Computed values

amorphous SiO2 with 4.1 OH per nm², reaction O-H* + AlHMe2 → O-AlHMe* + CH4 (AlHMe2 = hydridodimethylaluminium) at a full inhibitor layer of (dimethylamino)trimethylsilane (bound by SiMe3(NMe2) + H* → SiC3H9* + C2H7N; 2.8 per nm²), less one molecule per cell,, 1.45 nm² cell, gas at 10 Pa | transition-state theory on optB88-vdW//r²SCAN+rVV10 (remark: not checked against measurements; one patch of a glass that a learned potential made; the slab has a lower form; with estimated vibrations) | Arrhenius activation energy of the reaction from the adsorbed state (250 °C): 0.67 eV | log10 of the rate constant of the reaction from the adsorbed state in s⁻¹ (250 °C): 6.8 | log10 of the reverse rate constant in s⁻¹ (250 °C): -11.3 | Arrhenius activation energy of desorption of the gaseous product (250 °C): 0.17 eV | log10 of the rate constant of desorption of the gaseous product in s⁻¹ (250 °C): 11.3 | log10 of the reaction probability per collision (250 °C): -2.9
amorphous HfO2 with 6.7 OH per nm², reaction O-H* + SiMe2(C2H4CF3)(NMe2) → O-SiMe2(C2H4CF3)* + HNMe2 (SiMe2(C2H4CF3)(NMe2) = (dimethylamino)dimethyl(3,3,3-trifluoropropyl)silane), 1.19 nm² cell, gas at 10 Pa | transition-state theory on r²SCAN+rVV10 (remark: this method missed its lab check on sticking probabilities; a higher saddle may lie on the way; an upper limit; one patch of a glass that a learned potential made) | Arrhenius activation energy of the reaction from the adsorbed state (250 °C): 0.99 eV | log10 of the prefactor of the reaction from the adsorbed state in s⁻¹ (250 °C): 12.2 | log10 of the rate constant of the reaction from the adsorbed state in s⁻¹ (250 °C): 2.6 | log10 of the reaction probability per collision (250 °C): -5.7
bare Ru(0001), reaction CCTBA → Co2(CO)5(C6H10)* + CO* (CCTBA = dicobalt hexacarbonyl tert-butylacetylene) at a full inhibitor layer of butanethiol (bound by BuSH → C4H9S* + ½ H2; 5.7 per nm²), 1.57 nm² cell, gas at 10 Pa | transition-state theory on rev-vdW-DF2//r²SCAN+rVV10 (remark: not checked against measurements; a surface atom is drawn up, over an unknown barrier; from a constrained structure, not a true saddle; the inhibitors move aside, over an unknown barrier; with estimated vibrations) | Arrhenius activation energy of the reaction from the adsorbed state (250 °C): 5.76 eV | log10 of the rate constant of the reaction from the adsorbed state in s⁻¹ (250 °C): -46.0 | log10 of the reaction probability per collision (250 °C): -60.2
TiN (100), bare, reaction RuCpEt(CO)2 → Ru(C5H5)(CO)2* + Et* (RuCpEt(CO)2 = dicarbonyl(cyclopentadienyl)(ethyl)ruthenium) at a full inhibitor layer of bis(dimethylamino)dimethylsilane (bound by SiMe2(NMe2)2 → SiC4H12N* + C2H6N*; 1.1 per nm²), 1.78 nm² cell, gas at 10 Pa | transition-state theory on rev-vdW-DF2//r²SCAN+rVV10 (remark: not checked against measurements; its electronic state is in doubt; other bonds change too; the inhibitors move aside, over an unknown barrier; with estimated vibrations) | Arrhenius activation energy of the reaction from the adsorbed state (250 °C): 1.63 eV | log10 of the rate constant of the reaction from the adsorbed state in s⁻¹ (250 °C): -0.9 | log10 of the reverse rate constant in s⁻¹ (250 °C): 4.6 | log10 of the forward rate per site in s⁻¹, ignoring the reverse reaction (250 °C): -9.1
bare Cu(110), reaction Ru(tmm)(CO)3 → C7H5O3Ru* + H* (by C-H scission; Ru(tmm)(CO)3 = tricarbonyl(trimethylenemethane)ruthenium), 1.08 nm² cell, gas at 10 Pa | transition-state theory on optB88-vdW//r²SCAN+rVV10 (remark: r2SCAN+rVV10 missed its lab check on sticking probabilities; a higher saddle may lie on the way; the adsorbed molecule has a nearly broken bond; with estimated vibrations) | Arrhenius activation energy of the reaction from the adsorbed state (250 °C): 1.09 eV | log10 of the rate constant of the reaction from the adsorbed state in s⁻¹ (250 °C): 3.2
clean tungsten (110) surface, reaction C4H4N* + H2 → pyrrole + H* at a full inhibitor layer of pyrrole (bound by pyrrole → C4H4N* + ½ H2; 4.7 per nm²), 1.48 nm² cell, gas at 10 Pa | transition-state theory on r²SCAN+rVV10 (remark: this method missed its lab check on layers' densities and losses; a barrierless path may exist; a lower path may exist; the saddle may be that of another motion) | Arrhenius activation energy of the reaction from the adsorbed state (250 °C): 1.07 eV | log10 of the prefactor of the reaction from the adsorbed state in s⁻¹ (250 °C): 13.8 | log10 of the rate constant of the reaction from the adsorbed state in s⁻¹ (250 °C): 3.5 | log10 of the reverse rate constant in s⁻¹ (250 °C): -6.1 | log10 of the reaction probability per collision (250 °C): -10.1